Task: estimate the r²SCAN result for Cd3Mg5S6Se2 (P3m1).
Answer: lowest optical phonon at the zone centre (negative if imaginary) 22.58 cm⁻¹